Relaxed structures from a DFT study of P on C's site next to P on Si's site in SiC (P63mc)

They can include metastable forms and reference structures, such as a clean host or a free molecule. Learned potentials proposed many of the starting structures, and made any amorphous part.

A periodic cell (C79P2Si79), relaxed in HSE06:
160
Lattice="-6.1558 10.6622 0 7.6948 -2.6655 -10.0772 -12.3116 -5.3311 0" pbc="T T T"
Si -3.092 5.338 -10.074
Si -0.007 -5.143 -10.012
Si -3.043 0.034 -10.043
Si -7.865 2.58 -10.012
Si -1.537 2.623 -10.043
P -4.047 2.339 -9.833
C -6.158 -5.331 -8.196
C -3.081 -5.326 -8.195
C -7.691 -2.659 -8.196
C -4.618 -2.664 -8.194
C -1.537 -2.662 -8.185
C 1.538 -2.658 -8.188
C 4.608 -2.668 -8.193
C -9.247 -0.002 -8.189
C -6.155 0.008 -8.196
C -3.069 -0.036 -8.159
C 0.001 0.002 -8.188
C 3.08 0.004 -8.194
C -10.789 2.663 -8.191
C -7.736 2.655 -8.152
C -1.498 2.677 -8.158
C 1.547 2.663 -8.19
C -3.082 5.328 -8.189
C -0.004 5.333 -8.187
C -6.163 5.368 -8.151
C -4.614 2.666 -8.143
Si -4.618 -6.221 -7.57
Si -6.154 -3.551 -7.572
Si -3.079 -3.547 -7.56
Si -7.699 -0.88 -7.569
Si -4.612 -0.893 -7.554
Si 1.537 -0.883 -7.564
Si 4.614 -0.89 -7.57
Si -6.172 1.777 -7.561
Si -3.039 1.757 -7.588
Si 3.082 1.782 -7.568
Si -7.705 4.45 -7.555
Si 1.531 4.437 -7.556
Si -4.623 4.458 -7.556
Si -3.084 7.111 -7.558
Si -0.011 7.107 -7.558
Si -0.003 -3.527 -7.532
Si -1.535 -0.895 -7.544
Si -9.266 1.766 -7.535
Si 0.017 1.779 -7.545
Si -1.532 4.441 -7.548
C -7.696 -6.22 -5.677
C -9.232 -3.551 -5.673
C -6.155 -3.551 -5.679
C -3.079 -3.552 -5.664
C -10.776 -0.89 -5.66
C -7.697 -0.873 -5.68
C -4.621 -0.886 -5.662
C -1.536 -0.891 -5.652
C 1.531 -0.892 -5.675
C -12.316 1.778 -5.663
C -9.244 1.775 -5.652
C -6.152 1.782 -5.672
C -3.064 1.771 -5.664
C 0.008 1.773 -5.652
C -10.763 4.438 -5.683
C -7.696 4.445 -5.665
C -4.617 4.442 -5.665
C -1.541 4.445 -5.656
C -3.083 7.109 -5.664
C -6.159 7.115 -5.648
Si -6.143 -5.337 -5.083
Si -7.694 -2.646 -5.075
Si 3.065 -0.005 -5.074
Si -10.771 -2.666 -5.037
Si -4.619 -2.662 -5.045
Si -1.543 -2.664 -5.029
Si -9.239 0.001 -5.037
Si -6.156 0.006 -5.046
Si -3.076 0.004 -5.04
Si -0.001 -0.002 -5.035
Si -10.778 2.667 -5.038
Si -7.694 2.666 -5.046
Si -4.603 2.661 -5.049
Si -1.538 2.662 -5.039
Si -9.234 5.333 -5.043
Si -6.157 5.331 -5.039
Si -3.079 5.332 -5.038
Si -0.003 5.333 -5.035
Si -4.62 7.999 -5.037
Si -1.544 7.998 -5.045
C -9.258 -5.341 -3.192
C -4.622 -2.665 -3.153
C -7.696 -2.636 -3.193
C -9.235 0.006 -3.151
C -6.158 0.008 -3.157
C -13.855 2.671 -3.153
C -10.776 2.673 -3.151
C -7.691 2.666 -3.163
C -4.614 2.668 -3.157
C -12.297 5.325 -3.207
C -9.237 5.331 -3.153
C -6.159 5.33 -3.152
C -3.079 5.335 -3.15
C -4.624 7.997 -3.15
C -10.771 -2.664 -3.145
C -12.311 0.005 -3.147
C -3.082 -0.003 -3.149
C -0.005 -0.003 -3.148
C -1.536 2.667 -3.148
C -7.702 7.993 -3.144
Si -7.701 -4.437 -2.712
Si -10.782 -4.443 -2.524
Si -12.313 -1.772 -2.518
Si -9.235 -1.767 -2.523
Si -6.157 -1.766 -2.528
Si -3.083 -1.779 -2.518
Si -13.851 0.894 -2.522
Si -10.773 0.898 -2.51
Si -7.696 0.894 -2.522
Si -4.617 0.894 -2.524
Si -1.546 0.889 -2.521
Si -15.401 3.553 -2.526
Si -12.315 3.565 -2.536
Si -9.225 3.552 -2.524
Si -6.154 3.553 -2.524
Si -3.076 3.557 -2.523
Si -10.779 6.218 -2.536
Si -7.698 6.215 -2.508
Si -4.622 6.217 -2.521
Si -6.166 8.882 -2.518
C -10.828 -4.442 -0.626
C -12.315 -1.769 -0.625
C -9.256 -1.735 -0.626
C -6.145 -1.727 -0.627
C -13.846 0.904 -0.628
C -10.771 0.908 -0.619
C -7.694 0.894 -0.626
C -4.613 0.906 -0.629
C -1.563 0.889 -0.627
C -15.433 3.521 -0.626
C -12.306 3.527 -0.638
C -9.197 3.537 -0.645
C -6.148 3.551 -0.629
C -3.072 3.564 -0.629
P -13.719 6.143 -0.564
C -10.737 6.229 -0.636
C -7.69 6.207 -0.618
C -4.623 6.206 -0.627
C -9.246 8.876 -0.624
C -6.175 8.88 -0.624
Si -10.78 -2.657 -0.002
Si -15.386 0.007 -0.007
Si -12.304 0.015 -0.004
Si -9.248 0.034 0.001
Si -6.147 0.036 -0.001
Si -3.092 -0.003 -0.004
Si -0.043 -0.006 -0.002
Si -13.865 2.677 -0.001
Si -7.682 2.665 -0.005
Si -4.609 2.677 -0.006
Si -1.542 2.67 -0.007
Si -6.158 5.324 -0.003
Si -7.708 7.98 0.001
Si -4.651 7.97 -0.001

A periodic cell (C79P2Si79, charge +2), relaxed in HSE06:
160
Lattice="-6.1558 10.6622 0 7.6948 -2.6655 -10.0772 -12.3116 -5.3311 0" pbc="T T T"
Si -3.086 -5.326 -10.073
Si -1.548 -2.632 -10.074
Si 1.56 -2.619 -10.076
Si -6.168 -0.005 -10.063
Si -3.036 -0.022 -10.062
Si 0.015 -0.001 -10.076
Si -1.488 2.644 -10.062
Si -3.078 5.348 -10.06
Si -0.003 5.327 -10.073
Si 3.045 5.292 -10.076
Si 0.009 -5.073 -9.979
Si -7.915 2.532 -9.979
P -4.434 2.564 -9.999
C -6.152 -5.332 -8.194
C -3.075 -5.33 -8.192
C -7.691 -2.661 -8.195
C -4.612 -2.664 -8.193
C -1.537 -2.662 -8.185
C 1.542 -2.66 -8.188
C 4.615 -2.668 -8.192
C -9.241 -0.004 -8.189
C -6.151 -0.001 -8.191
C -3.07 -0.005 -8.183
C 0.002 0.001 -8.19
C 3.082 0.003 -8.194
C -4.583 2.649 -8.212
C -10.779 2.66 -8.189
C -1.527 2.662 -8.182
C 1.541 2.664 -8.192
C -3.074 5.333 -8.185
C -0.001 5.329 -8.186
C -7.72 2.651 -8.143
C -6.154 5.36 -8.143
Si -4.615 -6.224 -7.569
Si -6.152 -3.553 -7.571
Si -3.077 -3.551 -7.555
Si -7.701 -0.888 -7.565
Si -4.612 -0.896 -7.553
Si 1.542 -0.883 -7.564
Si 4.618 -0.889 -7.571
Si -6.167 1.757 -7.554
Si 0.015 1.773 -7.55
Si 3.081 1.779 -7.569
Si 1.535 4.436 -7.553
Si -4.603 4.467 -7.551
Si -3.075 7.118 -7.551
Si -0.007 7.106 -7.554
Si 0.003 -3.52 -7.52
Si -1.529 -0.89 -7.547
Si -9.265 1.759 -7.522
Si -3.033 1.754 -7.528
Si -1.53 4.442 -7.55
Si -7.707 4.451 -7.545
C -7.694 -6.222 -5.676
C -9.232 -3.551 -5.675
C -6.152 -3.552 -5.677
C -3.076 -3.555 -5.661
C -10.772 -0.89 -5.66
C -7.693 -0.871 -5.679
C -4.615 -0.89 -5.661
C -1.539 -0.889 -5.659
C 1.529 -0.893 -5.677
C -12.313 1.777 -5.659
C -6.145 1.784 -5.673
C -3.074 1.776 -5.655
C 0.003 1.775 -5.659
C -10.758 4.434 -5.68
C -7.692 4.443 -5.66
C -4.613 4.437 -5.67
C -1.537 4.441 -5.661
C -3.077 7.11 -5.658
C -9.24 1.773 -5.644
C -6.155 7.116 -5.644
Si -6.137 -5.341 -5.098
Si -7.693 -2.644 -5.088
Si 3.062 -0.008 -5.087
Si -4.616 -2.669 -5.043
Si -1.541 -2.663 -5.031
Si -9.236 -0.002 -5.037
Si -6.152 0.003 -5.046
Si -3.077 -0.005 -5.033
Si -0.002 -0.001 -5.04
Si -10.776 2.665 -5.038
Si -7.694 2.666 -5.04
Si -4.611 2.667 -5.034
Si -1.531 2.667 -5.033
Si 1.541 2.665 -5.041
Si -9.231 5.331 -5.043
Si -6.154 5.332 -5.038
Si -3.072 5.332 -5.039
Si 0.002 5.33 -5.038
Si -4.615 8 -5.035
Si -1.537 7.998 -5.042
C -9.256 -5.344 -3.196
C -7.692 -2.636 -3.198
C -6.154 0.007 -3.157
C -0.003 -0.004 -3.152
C -7.69 2.666 -3.154
C -4.613 2.669 -3.152
C -12.286 5.318 -3.207
C -6.154 5.329 -3.153
C -3.076 5.334 -3.152
C -10.769 -2.667 -3.146
C -4.619 -2.671 -3.14
C -12.31 0.001 -3.149
C -9.231 0.003 -3.15
C -3.08 -0.003 -3.148
C -13.846 2.673 -3.138
C -10.771 2.669 -3.144
C -1.536 2.665 -3.149
C -9.232 5.329 -3.147
C -7.698 7.995 -3.146
C -4.619 7.996 -3.149
Si -7.691 -4.442 -2.8
Si -10.783 -4.445 -2.533
Si -12.312 -1.777 -2.52
Si -9.236 -1.768 -2.532
Si -6.152 -1.763 -2.533
Si -3.076 -1.778 -2.518
Si -13.848 0.888 -2.522
Si -10.773 0.888 -2.525
Si -7.692 0.892 -2.523
Si -4.613 0.895 -2.523
Si -1.542 0.887 -2.522
Si -15.398 3.548 -2.53
Si -12.303 3.559 -2.544
Si -9.225 3.551 -2.522
Si -6.151 3.554 -2.521
Si -3.073 3.557 -2.521
Si -10.769 6.211 -2.545
Si -7.689 6.219 -2.523
Si -4.617 6.216 -2.523
Si -6.16 8.883 -2.521
C -10.813 -4.445 -0.627
C -12.31 -1.776 -0.626
C -9.25 -1.743 -0.628
C -6.13 -1.729 -0.627
C -13.84 0.902 -0.628
C -10.78 0.898 -0.628
C -7.693 0.893 -0.626
C -4.606 0.907 -0.629
C -1.556 0.886 -0.628
C -15.418 3.51 -0.625
C -9.222 3.549 -0.624
C -12.277 3.582 -0.599
C -6.152 3.551 -0.628
C -3.069 3.564 -0.628
P -13.841 6.215 -0.623
C -10.773 6.18 -0.599
C -7.69 6.219 -0.627
C -4.623 6.202 -0.629
C -9.241 8.871 -0.624
C -6.165 8.88 -0.625
Si -15.386 0.004 -0.004
Si -12.311 -0.001 0
Si -3.087 -0.001 -0.001
Si -0.042 -0.009 0
Si -4.606 2.679 -0.004
Si -1.541 2.666 -0.005
Si -6.153 5.32 -0.001

A periodic cell (C79P2Si79, charge +1, net moment 1 μB), relaxed in HSE06:
160
Lattice="-6.1558 10.6622 0 7.6948 -2.6655 -10.0772 -12.3116 -5.3311 0" pbc="T T T"
Si -3.082 -5.328 -10.074
Si -1.547 -2.636 -10.074
Si 1.556 -2.624 -10.075
Si -6.168 -0.003 -10.07
Si -3.042 -0.001 -10.056
Si -1.509 2.639 -10.056
Si -3.081 5.344 -10.067
Si -0.005 5.321 -10.074
Si 3.047 5.296 -10.076
Si 0.009 -5.111 -9.992
Si -7.884 2.55 -9.992
P -4.262 2.464 -9.925
C -6.153 -5.333 -8.194
C -3.076 -5.329 -8.192
C -7.69 -2.661 -8.194
C -4.614 -2.665 -8.192
C -1.537 -2.661 -8.184
C 1.541 -2.659 -8.187
C 4.613 -2.669 -8.192
C -9.243 -0.005 -8.187
C -6.152 0.003 -8.192
C -3.071 -0.015 -8.174
C 0.001 0.002 -8.188
C 3.082 0.003 -8.193
C -10.782 2.66 -8.189
C -4.599 2.657 -8.166
C -1.519 2.668 -8.173
C 1.544 2.663 -8.19
C -3.078 5.33 -8.186
C -0.001 5.33 -8.186
C -7.727 2.651 -8.146
C -6.157 5.364 -8.145
Si -4.615 -6.224 -7.568
Si -6.152 -3.553 -7.57
Si -3.077 -3.55 -7.557
Si -7.698 -0.886 -7.565
Si -4.611 -0.894 -7.554
Si 1.54 -0.883 -7.563
Si 4.618 -0.891 -7.569
Si -6.169 1.768 -7.552
Si -3.04 1.757 -7.551
Si 3.082 1.78 -7.567
Si 1.534 4.435 -7.553
Si -3.079 7.114 -7.554
Si -0.008 7.105 -7.556
Si 0.001 -3.523 -7.525
Si -1.533 -0.891 -7.547
Si -9.264 1.761 -7.527
Si 0.013 1.776 -7.548
Si -7.704 4.449 -7.548
Si -1.531 4.441 -7.549
Si -4.614 4.462 -7.548
C -7.693 -6.222 -5.676
C -9.231 -3.552 -5.672
C -6.152 -3.553 -5.677
C -3.076 -3.554 -5.662
C -10.773 -0.891 -5.659
C -7.693 -0.874 -5.677
C -4.616 -0.888 -5.661
C -1.537 -0.89 -5.656
C 1.532 -0.893 -5.674
C -12.313 1.776 -5.661
C -6.148 1.781 -5.668
C -3.068 1.773 -5.656
C 0.006 1.774 -5.656
C -10.758 4.434 -5.681
C -7.692 4.442 -5.661
C -4.613 4.439 -5.664
C -1.538 4.442 -5.658
C -3.079 7.108 -5.661
C -9.24 1.772 -5.647
C -6.156 7.115 -5.645
Si -6.137 -5.341 -5.089
Si -7.691 -2.648 -5.079
Si 3.066 -0.008 -5.078
Si -10.769 -2.667 -5.038
Si -4.615 -2.665 -5.045
Si -1.541 -2.664 -5.03
Si -12.311 -0.001 -5.036
Si -9.236 -0.003 -5.036
Si -6.152 0.003 -5.043
Si -3.075 -0.002 -5.035
Si 0 -0.002 -5.037
Si -10.775 2.664 -5.037
Si -7.693 2.665 -5.04
Si -4.606 2.663 -5.038
Si -1.533 2.664 -5.034
Si -9.23 5.331 -5.042
Si -6.154 5.331 -5.037
Si -3.073 5.331 -5.037
Si -4.616 7.998 -5.035
Si -1.539 7.996 -5.044
C -9.252 -5.344 -3.19
C -7.691 -2.64 -3.192
C -6.154 0.006 -3.154
C -7.69 2.665 -3.156
C -4.612 2.667 -3.152
C -12.286 5.318 -3.205
C -6.154 5.329 -3.151
C -10.767 -2.668 -3.144
C -4.618 -2.667 -3.149
C -12.308 0.001 -3.147
C -9.231 0.001 -3.149
C -3.078 -0.004 -3.147
C -0.001 -0.004 -3.149
C -13.85 2.669 -3.148
C -10.771 2.668 -3.147
C -1.534 2.665 -3.147
C -9.232 5.329 -3.15
C -3.075 5.333 -3.149
C -7.698 7.993 -3.144
C -4.619 7.995 -3.149
Si -7.69 -4.444 -2.753
Si -10.778 -4.446 -2.527
Si -12.31 -1.777 -2.518
Si -9.232 -1.772 -2.526
Si -6.151 -1.766 -2.529
Si -3.077 -1.779 -2.518
Si -13.847 0.888 -2.521
Si -10.77 0.889 -2.517
Si -7.692 0.892 -2.521
Si -4.613 0.893 -2.521
Si -1.541 0.887 -2.52
Si -15.397 3.547 -2.527
Si -12.308 3.556 -2.541
Si -9.225 3.551 -2.521
Si -6.152 3.553 -2.521
Si -3.073 3.556 -2.52
Si -10.77 6.217 -2.542
Si -7.691 6.217 -2.516
Si -4.617 6.215 -2.52
Si -6.16 8.882 -2.518
C -10.812 -4.446 -0.625
C -12.309 -1.776 -0.624
C -9.247 -1.746 -0.625
C -6.133 -1.728 -0.626
C -13.841 0.899 -0.627
C -10.772 0.897 -0.624
C -7.692 0.893 -0.625
C -4.607 0.905 -0.627
C -1.555 0.887 -0.626
C -15.422 3.512 -0.624
C -12.291 3.542 -0.622
C -9.215 3.546 -0.632
C -6.15 3.55 -0.627
C -3.069 3.562 -0.627
P -13.76 6.168 -0.586
C -10.745 6.21 -0.621
C -7.686 6.213 -0.622
C -4.62 6.202 -0.627
C -9.24 8.874 -0.623
C -6.167 8.878 -0.624
Si -15.384 0.003 -0.004
Si -12.306 0.003 -0.001
Si -3.085 -0.003 -0.001
Si -0.038 -0.009 0
Si -7.683 2.666 -0.001
Si -4.607 2.677 -0.004
Si -1.538 2.666 -0.004
Si -6.153 5.321 -0.001
